Calculated properties

Compound; Symmetry; Theory; Remark; Magnetic moment [μB/atom]
MoMn₇As₆; C2/m; r2SCAN+rVV10; -; 0.00
Rb2HgSn; Cmcm; r2SCAN meta-GGA; -; 0.00
Bi₂IrO₅; C2/c; r2SCAN+rVV10; the magnetic order is undecided; 0.00
MgAlPO; Pna21; r2SCAN+rVV10; -; 0.00
BiSeO₂; P1̄; r2SCAN+rVV10; -; 0.00
MnAlZrO₅; P4mm; r2SCAN+U; the magnetic order is undecided; 0.50
Sc₂SnO₅; Cmcm; r2SCAN+rVV10; -; 0.00
Ga₃O₄; R3m; r2SCAN meta-GGA; -; 0.00
Ga₃P₄; P1̄; r2SCAN+rVV10; -; 0.00
MnAl3N4; Cm; r2SCAN meta-GGA; -; 0.50
Ca₇Cu₁₇O₂₄; Pmm2; r2SCAN+U; -; 0.00
VC₇S₂; P3; r2SCAN meta-GGA; the magnetic order is undecided; 0.10
Sc2WN4; Imma; r2SCAN meta-GGA; -; 0.00
TiAu6; Pnma; r2SCAN meta-GGA; -; 0.00
FeNi₂Pt₂; P4/m; r2SCAN meta-GGA; -; 1.14
FeCo₂Ga₄; R3̄m; r2SCAN meta-GGA; the magnetic order is undecided; 0.00
Ni2CoMoO6; P-1; r2SCAN+U; the magnetic order is undecided; 0.05
chromium(III) phosphide (CrP); Pnma; r2SCAN+rVV10; -; 0.00
Zr4Os8Si3B; Pm-3m; r2SCAN meta-GGA; -; 0.00
CaLaCoRuO₆; P2₁; r2SCAN+U; -; 0.00
GdSI; Pmmn; r2SCAN+rVV10; -; 0.00
bismuth antimonide (BiSb); C2/m; r2SCAN+D4; -; 0.00
MnTaNb₂S₆; P6₃/mcm; r2SCAN+rVV10; -; 0.43
defect chalcopyrite zinc indium telluride; -; r2SCAN+rVV10; -; 0.00